DFT results

r2SCAN predicts that an In atom (bonded to 5 O at 2.04 to 2.15 Å) in amorphous indium zinc oxide with an atomic In:Zn ratio of 2:1 (defect-free, quenched sample 8) (remark: such values missed their lab check, which had only other elements; a learned potential made the glass) has a quadrupole coupling C_Q of ¹¹⁵In of 226 MHz and a field-gradient asymmetry η of 0.45. PBEsol on HSE06 geometries gives a defect pair of Ta on the Hf site and Sn on the Hf site in monoclinic hafnium dioxide (charge 0, spin 1/2, about C1 symmetry) (remark: this charge is never the stable one) a net spin on all the Hf atoms of 0.09 electrons, a net spin on all the O atoms of 0.49 electrons, a net spin on all the Sn atoms of 0.32 electrons and a net spin on all the Ta atoms of 0.10 electrons.